CoIrSi$_{2}$ in Pmn2$_{1}$, #31
functional: LAK
remark: doubtful: it includes the strain energy of another functional's geometry
heat of formation: -0.44 eV atom⁻¹

Ho3ScN4 in Pm-3m
functional: SevenNet-l3i5 (machine-learned potential)
remark: not the ground state
lowest zone-center optical phonon frequency (negative if imaginary): 86.84 cm^-1

Al$_{2}$Ni$_{2}$CoTi in Amm2, #38, 8 GPa
functional: PBEsol
density of states N(E) averaged over approximately E$_{F}$ ± 0.2 eV: 0.623 states/eV per atom

MoZrN$_{2}$ in P3m1, #156, strained +3.38% in shear between [0001] and [1-100]
functional: LDA
density of states N(E) averaged over approximately E$_{F}$ ± 0.4 eV: 0.427 states/eV per atom